Computed values

Formula, Space group, Case, Functional, Result
TaWSe2Te2, P3m1, +0.5% biaxial strain in the (0001) plane, r²SCAN, N(E) within ~0.2 eV of EF 0.476 states/eV per atom
CaPdNiP2, I-4m2, +2.4% uniaxial strain along [001], LDA, N(E) within ~0.2 eV of EF 0.464 states/eV per atom
scandium monotelluride (ScTe), #194, at 4.5 GPa, r²SCAN, N(E) within ~0.2 eV of EF 0.535 states/eV per atom
SnSi6C, #156, at 15 GPa, PBEsol, N(E) within ~0.2 eV of EF 0.260 states/eV per atom
BaZnSnSi2, #119, on the lattice of BaZnAlSi2, HSE06, N(E) within ~0.2 eV of EF 0.440 states/eV per atom
CoAl4, #139, +1.12% shear strain between [110] and [001], PBEsol, N(E) within ~0.2 eV of EF 0.432 states/eV per atom; Drude plasma energy ħω_p averaged over directions 6.597 eV; orientation-averaged ρλ product 9.215 10⁻¹⁶ Ω m²; strain energy per atom 0.301 meV/atom; shear stress component 0.592 GPa
TiTaCu, P4/nmm, -, LDA, N(E) within ~0.2 eV of EF 0.949 states/eV per atom
CaF2-type nickel disilicide, -, -1.5% biaxial strain in the (110) plane, HISS, N(E) within ~0.2 eV of EF 0.216 states/eV per atom; avg. Fermi velocity vF 7.554 10⁵ m/s; strain energy per atom 3.148 meV/atom; direction-averaged in-plane stress σip (positive for tension) -3.638 GPa
LaAuAs, #194, on the lattice of LaPdAs, PBEsol, N(E) within ~0.2 eV of EF 0.875 states/eV per atom
LaTi2PdRh, #107, -, r²SCAN, N(E) within ~0.2 eV of EF 0.814 states/eV per atom
Ga3SbNAs3, #25, -, r²SCAN, N(E) within ~0.2 eV of EF 0.395 states/eV per atom
RuPt2AuAl2, #115, on the lattice of RuPt2CuAl2, r²SCAN+SOC, N(E) within ~0.2 eV of EF 0.594 states/eV per atom
Sr2AuNi2, #71, -, HSE06, N(E) within ~0.2 eV of EF 0.339 states/eV per atom
Zr2VSi2Ge, Cmmm, -, HSE06, N(E) within ~0.2 eV of EF 0.367 states/eV per atom; spin polarization P close to the Fermi level 3.88 %; maximum local spin moment 0.924 μ_B
Ge3S2Se2Te2, #156, on the lattice of Sn3S2Se2Te2, rVV10, N(E) within ~0.2 eV of EF 0.740 states/eV per atom
ZrTiSi, #46, -, r²SCAN, N(E) within ~0.2 eV of EF 0.470 states/eV per atom; Drude plasma energy ħω_p averaged over directions 3.075 eV; orientation-averaged ρλ product 20.32 10⁻¹⁶ Ω m²